Computed values

half-Heusler TaIrGe, +1% equibiaxial strain in (110)
functional: r2SCAN
energy relative to the unstrained structure: 3.887 meV per atom
mean in-plane stress (negative in compression): 3.431 GPa

V5Pd [Cmmm, No. 65]
functional: HSE06
atomic volume: 13.2 Å³ per atom

β-SrGeP2O8, +1% strain along [010], no Poisson relaxation
functional: PBEsol
remark: without LO-TO splitting
highest Γ-point phonon frequency: 1174 cm^-1

GaAlP2 [P-4m2, No. 115], under +2.25% shear between [100] and [001]
functional: r2SCAN
avg. NN distance r_NN: 2.354 Å
minimum first-shell distance around Ga: 2.356 Å
maximum first-shell bond length around gallium: 2.378 Å

Hf3RuIn2 [P4/mmm]
functional: HSE06
calculated band-gap energy: 0.00 eV

MgZn2Cd2Te5 [P1, No. 1]
functional: PBEsol
remark: doubtful
relative permittivity ε_r (electronic contribution, averaged over directions): 8.153
static refractive index n(0) averaged over directions: 2.855

IrRhZnGa [F-43m], -3% biaxial strain in the (110) plane
functional: r2SCAN+SOC
N(E) within ~0.2 eV of E_F: 0.234 states/eV per atom
⟨v_F⟩: 9.133 10⁵ m/s
energy relative to the unstrained structure: 34.03 meV per atom
mean in-plane stress (negative in compression): -14.47 GPa

Ti3Pd5 [P4/mmm, No. 123]
functional: HSE06
formation energy per atom: -0.76 eV/atom